Simulation summary

HSE06 gives triclinic C28H28Cl2Sn2 (P-1) a theoretical band gap E_g of 4.87 eV. r2SCAN+rVV10 predicts that triclinic C2H5KN3O4PS (P-1) has an electric field gradient (EFG) V_zz at sulfur nuclei of 18.1 ×10²¹ V/m², an electric field gradient asymmetry η at the sulfur nucleus of 0.23, an absolute value of eQV_zz/h at the sulfur nucleus of 30.4 MHz and a highest S NQR frequency of 15.3 MHz. HSE06 gives orthorhombic IF7 (Aea2) a theoretical smallest direct gap of 4.33 eV, a theoretical E_g (with SOC) of 4.25 eV and a theoretical direct band gap with SOC of 4.34 eV. HSE06 gives monoclinic KMgVCl6 (C2/c) a theoretical band gap E_g of 3.00 eV. r2SCAN gives monoclinic Sc4Pd2Zn5 (P2/m) an average QTAIM atomic volume of Sc of 11.9 Å³, an average QTAIM atomic volume of Pd of 22.2 Å³ and an average QTAIM atomic volume of Zn of 21.1 Å³. r2SCAN gives tetragonal VCo2Ni (P4/mmm) an interband contribution to ε_2 at 3 eV of 27 and an interband contribution to ε_2 at 5 eV of 6.4. r2SCAN predicts that orthorhombic VNi5 (Cmmm) has a formation energy from the elements of -0.13 eV per atom. r2SCAN predicts that trigonal K3CdZn2F9 (P-3m1) has a nearest-neighbour Zn–F distance of 2.01 Å, a nearest-neighbour Cd–F distance of 2.19 Å and a nearest-neighbour K–F distance of 2.91 Å. r2SCAN gives rhombohedral Rb2NaAl3F12 (R-3m) an electron effective mass for density of states calculations of 0.54 m_0, a N_C (300 K) of 1e+19 per cm³, an energy offset of the second conduction band from the first of 2.68 eV, a hole mass of 11 m_0, an effective hole mass for density of states calculations of 20 m_0 and a VB effective density of states at 300 K of 2.3e+21 per cm³. r2SCAN gives CoP (Cmc21) a n(Co 3d) per atom summed over filled states of 8.0, a DOS-weighted average of E − E_F over occupied Co 3d states of -2.41 eV, a n(P 3p) per atom summed over filled states of 3.5 and a DOS-weighted average of E − E_F over occupied P 3p states of -5.02 eV. r2SCAN gives cubic Fr2KCuF6 (Fm-3m) an average QTAIM atomic volume of Fr of 36.3 Å³, an average QTAIM atomic volume of K of 18.3 Å³, an average QTAIM atomic volume of Cu of 7.1 Å³ and an average QTAIM atomic volume of F of 14.6 Å³. r2SCAN predicts that monoclinic Hf4Ta2Ga3C3 (C2/c) has a Hf 5d PDOS at E_F (states/eV/Hf atom) of 0.43, a Ta 5d PDOS at E_F (states/eV/Ta atom) of 0.52, a Ga 4s PDOS at E_F (states/eV/Ga atom) of 0.014, a Ga 4p PDOS at E_F (states/eV/Ga atom) of 0.13 and a C 2p PDOS at E_F (states/eV/C atom) of 0.036. r2SCAN predicts that trigonal YAgAu2Al2 (P-3m1) has a modulus of elasticity in shear of 43.8 GPa, an elastic modulus of 115 GPa, a Poisson's ratio σ of 0.31, a theoretical density of 9.38 g/cm^3, a hydrostatic bulk modulus of 95.1 GPa and a universal elastic anisotropy (A_U) of 0.56. r2SCAN+U+rVV10 gives monoclinic KHgMnCl5 (C2/c) a theoretical band gap E_g of 2.32 eV. r2SCAN gives rhombohedral La2Pt7 (R-3m) an interband contribution to ε_2 at 3 eV of 15 and an interband contribution to ε_2 at 5 eV of 7.9. r2SCAN+rVV10 predicts that tetragonal AgMn2InSe4 (I-42m) has an electric field gradient (EFG) V_zz at indium nuclei of -2.26 ×10²¹ V/m², an electric field gradient asymmetry η at the indium nucleus of 0.00, an absolute value of eQV_zz/h at the indium nucleus of 42.2 MHz, a highest In NQR frequency of 7.03 MHz, an electric field gradient (EFG) V_zz at selenium nuclei of 14.2 ×10²¹ V/m² and an electric field gradient asymmetry η at the selenium nucleus of 0.07. r2SCAN+rVV10 predicts that La8Sb5As (I-4) has an average QTAIM atomic volume of La of 25.4 Å³, an average QTAIM atomic volume of Sb of 40.8 Å³ and an average QTAIM atomic volume of As of 34.6 Å³. r2SCAN gives tetragonal Sc5Zr4Ag (P4/mmm) an interband contribution to ε_2 at 3 eV of 12 and an interband contribution to ε_2 at 5 eV of 5.2. r2SCAN gives tetragonal Mn2TiAl (P4/mmm) a formation energy from the elements of -0.28 eV per atom. r2SCAN gives Zr2AlAs (Amm2) an absolute value of eQV_zz/h at the arsenic nucleus of 31.4 MHz and a highest As NQR frequency of 15.7 MHz. r2SCAN gives orthorhombic Rh14IrZn (Amm2) an atomic volume of 13.7 A^3/atom. r2SCAN predicts that Sc4ZrCo5 (P4/mmm) has an average interband ε₂ between 800 and 2500 nm of 17. r2SCAN+U predicts that Fr3CrF7 (Pbam) has an average QTAIM atomic volume of Fr of 38.7 Å³, an average QTAIM atomic volume of Cr of 6.3 Å³ and an average QTAIM atomic volume of F of 15.6 Å³. r2SCAN+rVV10 shifted to the HSE06 gap gives orthorhombic UO2I (Cmcm) a static index of refraction (electronic only) of 2.38, a high-frequency dielectric constant ε_∞ of 5.65, a real part of the complex refractive index at 589 nm of 2.72, a Δn(λ → ∞) of 0.335, a double refraction for 589 nm light of 0.728 and a direct absorption edge (α = 1 μm⁻¹) of 2.27 eV. r2SCAN predicts that Ba7CuAu4 (Cm) has a ħω_p of 2.02 eV, a square root of the mean-square Fermi velocity of 3.08 ×10⁵ m/s, a bulk resistivity × electron mean free path of 39.5 ×10⁻¹⁶ Ω m², a plasma frequency along the direction where it is lowest of 1.73 eV, a maximum plasma frequency of 2.21 eV and a figure of merit ρλ along the optimal transport axis of 32.8 ×10⁻¹⁶ Ω m². r2SCAN+U gives LaCe2UO8 (Pmmm) a n(O 2p) per atom summed over filled states of 4.6 and an O 2p-band center vs. VBM (occupied states) of -3.06 eV. HSE06 gives tetragonal Cs2RbTaPo4 (I-42m) a theoretical band gap E_g of 1.81 eV. r2SCAN+rVV10 predicts that rhombohedral InTeS2 (R-3m) has a Bader partial charge averaged over In sites of 1.42 e, a Bader partial charge averaged over Te sites of 0.37 e and a Bader partial charge averaged over S sites of -0.90 e. r2SCAN predicts that monoclinic Ti8Nb2Ir (C2/m) has an electronic DOS at the Fermi energy of 1.04 per eV per atom. r2SCAN predicts that tetragonal LaCuAl2Si (I4mm) has a nearest-neighbour Cu–Si distance of 2.37 Å, a nearest-neighbour Cu–Al distance of 2.46 Å and a nearest-neighbour La–Si distance of 3.14 Å. r2SCAN gives monoclinic Pd2Ag4Au3 (C2/m) a Fermi-level density of states g(E_F) in the presence of SOC of 0.28 per eV per atom. r2SCAN predicts that monoclinic SrLaPd2 (P21/m) has a real part ε_1 of the complex permittivity for 633 nm light of 0.68 and an imaginary relative permittivity (2nk) at 633 nm of 13.